r2SCAN meta-GGA run on MgIrSi (space group Pnma), 193Ir Mössbauer spectrum finished: Ir quadrupole splitting = 1.34 mm/s, iridium electric field gradient (Vzz) = 8.52 ×10²¹ V/m², Ir quadrupolar asymmetry parameter ηQ = 0.34
r2SCAN meta-GGA run on PaRu2Au (space group P4/mmm, #123) finished: magnitude of the Au quadrupole coupling constant = 130 MHz, highest nuclear quadrupole resonance frequency of gold = 65.0 MHz
HSE06 with a spin-orbit shift run on bilayer with BiTeBr on top of Sb2Te3 (remark: unreliable, as it has next to no gap) finished: calculated energy gap of Sb2Te3 = 0.718 eV, calculated energy gap of BiTeBr = 1.226 eV
r2SCAN with HSE06 band edges run on Ba6Sc2Al4O15 (space group P2/c, #13), Sc_{Al} defect, Wyckoff site 4g, x = 0.25, y = 0.25, z = 0.05, growth conditions minimizing the defect's E_form (remark: further charges may be stable) finished: E_form (EF at midgap) = 0.48 eV
r2SCAN meta-GGA run on Cd2OS (space group Cmc21) finished: √⟨u²⟩ per Cartesian component for Cd at 0 K = 0.044 Å, √⟨u²⟩ per Cartesian component for O at 0 K = 0.060 Å, √⟨u²⟩ per Cartesian component for S at 0 K = 0.055 Å
r2SCAN meta-GGA run on Au2GaBi (space group Pmmn, #59) finished: 44 component of the elastic stiffness tensor in Voigt notation = 16.0 GPa
r2SCAN+rVV10 with HSE06 band edges run on IrSi(010) (Pnma) contact to PtAs2(110) (Pa-3) (remark: this method failed a lab check: a barrier's change between two metals on one substrate) finished: EF − Ev at the interface = 0.35 eV
r2SCAN+rVV10 with HSE06 band edges run on α-As2Te3 (space group C2/m), F on Te's site, site 4i at 0.28 0 0.34 finished: (+1/-1) thermodynamic transition level above the valence band edge = 0.51 eV, (+1/-1) thermodynamic transition level below the conduction band edge = 0.25 eV
GW (G0W0 from r2SCAN) run on LuCuS2 (space group P3m1, #156) finished: calculated energy band gap = 2.59 eV
r2SCAN meta-GGA run on Sr3Au2Zn9 (space group Immm, #71) finished: gold electric field gradient (Vzz) = 26.5 ×10²¹ V/m², Au quadrupolar asymmetry parameter ηQ = 0.53, magnitude of the Au quadrupole coupling constant = 351 MHz, highest nuclear quadrupole resonance frequency of gold = 184 MHz
r2SCAN with HSE06 band edges run on Ag2W2O7 (space group P-1), Ta on W's site, site 2i at 0.23 0.79 0.05 (remark: further charges may be stable) finished: (0/-1) thermodynamic transition level above the valence band edge = 0.67 eV, (0/-1) thermodynamic transition level below the conduction band edge = 2.18 eV
r2SCAN meta-GGA run on Ca3MnN3 (space group Cmcm) finished: min. magnon speed = 6.3 km/s